{"compound": "inward migration of O at the IrSi(011) surface with Si termination", "system": "axes b < a < c, 1.3 O atoms/nm², from its most stable site up to 2.15 Å deep to that 2.15 to 4.3 Å deep", "method": "r2SCAN+rVV10 on rescaled rev-vdW-DF2 geometries", "remark": "not checked against measurements", "overall barrier (without zero-point energy) [eV]": 0.91}
{"compound": "the gas-phase reaction MoCl4(NCMe)2 + H2 → MoHCl3(NCMe)2 + HCl", "system": "NCMe: acetonitrile", "method": "PBE0-D3(BJ)", "magnitude of the transition state's imaginary frequency [cm-1]": 96, "H-H distance in the transition state (breaking bond) [Å]": 1.177, "Mo-Cl distance in the transition state (breaking bond) [Å]": 2.941, "Cl-H distance in the transition state (forming bond) [Å]": 1.397, "Mo-H distance in the transition state (forming bond) [Å]": 1.717}